First-principles data

r2SCAN+rVV10 predicts that orthorhombic Ba5In4Te4Se7 (No. 44) has an electron effective mass me* along the a direction of 0.14 m_e, an effective mass of electrons along the crystallographic b axis of 0.35 m_e and an electron m* (∥ c) of 0.38 m_e.

r2SCAN+rVV10 predicts that monoclinic BaAgAsTe3 (No. 11) has an effective mass of electrons along the crystallographic b axis of 0.12 m_e, an electron effective mass in a direction tilted 2 degrees from the a axis of 0.50 m_e and a conduction-band effective mass at 2° from the normal to the (001) plane of 5.2 m_e.

r2SCAN+rVV10 gives rhombohedral Na2SnGeCl6 (No. 146) an in-plane electron effective mass m*ab of 1.3 m_e and an electron m* (∥ c) of 1.1 m_e.

r²SCAN gives PbFCl-type YSF an in-plane electron effective mass m*ab of 0.32 m_e and an electron m* (∥ c) of 0.98 m_e.

r2SCAN+rVV10 predicts that rhombohedral KNa2ScCl6 (No. 146) has an in-plane electron effective mass m*ab of 48 m_e and an electron m* (∥ c) of 20 m_e.

r2SCAN+rVV10 gives La3NSe3 (C2/m) an effective electron mass at 19° to the c direction of 1.3 m_e, an effective mass of electrons along the crystallographic b axis of 1.6 m_e and an effective mass of conduction electrons along a direction inclined 19° to the reciprocal lattice vector a* of 1.7 m_e.

r2SCAN+rVV10 predicts that orthorhombic Ga2Te5 (No. 36) has an electron effective mass me* along the a direction of 0.16 m_e, an effective mass of electrons along the crystallographic b axis of 1.1 m_e and an electron m* (∥ c) of 1.3 m_e.

r²SCAN gives TlIn2NpO8 (Cmmm) an effective mass of electrons along the crystallographic b axis of 48 m_e.

r²SCAN predicts that monoclinic Na3HO (No. 11) has an effective mass mn* for electrons 8° away from [101] of 0.54 m_e, an effective mass mn* for electrons 11° away from [10−1] of 0.72 m_e and an effective mass of electrons along the crystallographic b axis of 0.76 m_e.

r²SCAN gives LaAgMo2O8 (P-3m1) an in-plane electron effective mass m*ab of 4.0 m_e and an electron m* (∥ c) of 6.3 m_e.

r2SCAN+rVV10 predicts that monoclinic Tl2YBiS4 (No. 10) has an effective mass mn* for electrons 2° away from [101] of 0.18 m_e, an effective mass of electrons along the crystallographic b axis of 0.21 m_e and an effective mass mn* for electrons 8° away from [10−1] of 0.78 m_e.

r²SCAN predicts that tetragonal CsF2 (No. 139) has an in-plane electron effective mass m*ab of 49 m_e and an electron m* (∥ c) of 16 m_e.

r2SCAN+U gives monoclinic Ca3Fe6Sn2O16 (No. 6) an effective mass of electrons along the crystallographic b axis of 0.95 m_e.

r2SCAN+rVV10 gives tetragonal Ag2MgSiSe4 (No. 121) an in-plane electron effective mass m*ab of 0.17 m_e and an electron m* (∥ c) of 0.20 m_e.

r²SCAN gives monoclinic Sr2AmNbO6 (No. 14) an effective mass of conduction electrons along a direction inclined 22° to the reciprocal lattice vector a* of 3.3 m_e, an effective mass mn* for electrons 2° away from [10−1] of 3.8 m_e and an effective mass of electrons along the crystallographic b axis of 4.7 m_e.

r2SCAN+rVV10 predicts that orthorhombic NaBeScTe3 (No. 63) has an electron effective mass me* along the a direction of 0.28 m_e, an effective mass of electrons along the crystallographic b axis of 1.2 m_e and an electron m* (∥ c) of 1.5 m_e.

r2SCAN+rVV10 predicts that rhombohedral Ba3PbUS6 (No. 167) has an in-plane electron effective mass m*ab of 28 m_e and an electron m* (∥ c) of 27 m_e.

r²SCAN predicts that monoclinic BaHgF4 (No. 15) has an electron effective mass in a direction tilted 10 degrees from the a axis of 0.62 m_e, an effective mass of electrons along the crystallographic b axis of 0.68 m_e and a conduction-band effective mass at 10° from the normal to the (001) plane of 0.76 m_e.

r²SCAN gives monoclinic Rb3TaCl2F6 (No. 12) an electron m* (∥ c) of 12 m_e.

r2SCAN+rVV10 gives monoclinic GaH2P3O10·2H2O (No. 13) an effective mass of electrons along the crystallographic b axis of 0.50 m_e, an effective electron mass at 10° to the c direction of 0.51 m_e and an effective mass of conduction electrons along a direction inclined 10° to the reciprocal lattice vector a* of 0.53 m_e.

r2SCAN+rVV10 predicts that rhombohedral YIn2GaBr6 (No. 146) has an in-plane electron effective mass m*ab of 3.1 m_e and an electron m* (∥ c) of 0.81 m_e.

r2SCAN+rVV10 predicts that PbWO4I (C2/m) has an effective electron mass at 3° to the c direction of 0.50 m_e, an effective mass of conduction electrons along a direction inclined 3° to the reciprocal lattice vector a* of 7.2 m_e and an effective mass of electrons along the crystallographic b axis of 20 m_e.

r2SCAN+rVV10 gives triclinic C6H13Cl2NO2PtS (No. 2) an effective mass of conduction electrons along a direction inclined 21° to the reciprocal lattice vector a* of 0.86 m_e, an effective mass mn* for electrons 17° away from [1−1−1] of 4.1 m_e and an effective mass mn* for electrons 15° away from [11−1] of 16 m_e.

r2SCAN+rVV10 predicts that monoclinic RuSe2 (No. 11) has an electron m* (∥ c) of 0.98 m_e, an effective mass of electrons along the crystallographic b axis of 1.0 m_e and an electron effective mass me* along the a direction of 1.8 m_e.